Computed values

HSE06 with spin–orbit coupling run on Mg0.3125Cd0.0625Zn0.625O/ZnO heterostructure, coherently strained to (0001)-oriented ZnO finished: conduction band lineup (ZnO measured from Mg0.3125Cd0.0625Zn0.625O) = -0.263 eV, theoretical Eg(Mg0.3125Cd0.0625Zn0.625O) = 2.890 eV, theoretical Eg(ZnO) = 2.472 eV
HSE06 with spin–orbit coupling run on GaAs0.3125P0.4375Sb0.25/GaAs heterostructure, coherently strained to (001)-oriented GaAs finished: conduction band lineup (GaAs measured from GaAs0.3125P0.4375Sb0.25) = -0.269 eV, valence band lineup (GaAs0.3125P0.4375Sb0.25 measured from GaAs) = 0.164 eV, theoretical Eg(GaAs0.3125P0.4375Sb0.25) = 1.409 eV, theoretical Eg(GaAs) = 1.304 eV
HSE06 with spin–orbit coupling run on Hg0.375Zn0.25Mg0.375S0.375Se0.125Te0.5/Cd0.875Mg0.125S0.4375Se0.375Te0.1875 heterostructure, coherently strained to (001)-oriented GaSb finished: conduction band lineup (Cd0.875Mg0.125S0.4375Se0.375Te0.1875 measured from Hg0.375Zn0.25Mg0.375S0.375Se0.125Te0.5) = -0.095 eV, valence band lineup (Hg0.375Zn0.25Mg0.375S0.375Se0.125Te0.5 measured from Cd0.875Mg0.125S0.4375Se0.375Te0.1875) = 0.239 eV, theoretical Eg(Hg0.375Zn0.25Mg0.375S0.375Se0.125Te0.5) = 1.410 eV, theoretical Eg(Cd0.875Mg0.125S0.4375Se0.375Te0.1875) = 1.554 eV
HSE06 with spin–orbit coupling run on AlN/AlGaN (Al content 87.5%) heterostructure, coherently strained to (0001)-oriented GaN finished: conduction band lineup (Al0.875Ga0.125N measured from AlN) = -0.273 eV, theoretical Eg(AlN) = 5.080 eV, theoretical Eg(Al0.875Ga0.125N) = 4.799 eV
HSE06 with spin–orbit coupling run on Hg0.25Zn0.4375Mg0.3125S0.0625Se0.5625Te0.375/Zn0.125Cd0.25Mg0.625Se heterostructure, coherently strained to (110)-oriented Cd0.125Mg0.875Se finished: conduction band lineup (Zn0.125Cd0.25Mg0.625Se measured from Hg0.25Zn0.4375Mg0.3125S0.0625Se0.5625Te0.375) = 0.390 eV, valence band lineup (Hg0.25Zn0.4375Mg0.3125S0.0625Se0.5625Te0.375 measured from Zn0.125Cd0.25Mg0.625Se) = 0.928 eV, theoretical Eg(Hg0.25Zn0.4375Mg0.3125S0.0625Se0.5625Te0.375) = 1.358 eV, theoretical Eg(Zn0.125Cd0.25Mg0.625Se) = 2.675 eV
a dielectric-dependent hybrid with spin–orbit coupling run on Ca0.5Pb0.5Hf0.25Ti0.75O3/BiGa0.75Sc0.25O3 heterostructure, coherently strained to (001)-oriented BaTiO3 (remark: this method failed a lab check: barrier for electrons) finished: conduction band lineup (BiGa0.75Sc0.25O3 measured from Ca0.5Pb0.5Hf0.25Ti0.75O3) = 0.397 eV
HSE06 with spin–orbit coupling run on InGaAs (In content 81.25%)/In0.3125Al0.25Ga0.4375As heterostructure, coherently strained to (001)-oriented InP finished: conduction band lineup (In0.3125Al0.25Ga0.4375As measured from In0.8125Ga0.1875As) = 0.442 eV, valence band lineup (In0.8125Ga0.1875As measured from In0.3125Al0.25Ga0.4375As) = 0.151 eV, theoretical Eg(In0.8125Ga0.1875As) = 0.421 eV, theoretical Eg(In0.3125Al0.25Ga0.4375As) = 1.014 eV
HSE06 with spin–orbit coupling run on GaSb/In0.5625Ga0.4375As0.5Sb0.5 heterostructure, coherently strained to (110)-oriented GaSb finished: conduction band lineup (In0.5625Ga0.4375As0.5Sb0.5 measured from GaSb) = -0.546 eV, valence band lineup (GaSb measured from In0.5625Ga0.4375As0.5Sb0.5) = 0.241 eV, theoretical Eg(GaSb) = 0.593 eV, theoretical Eg(In0.5625Ga0.4375As0.5Sb0.5) = 0.288 eV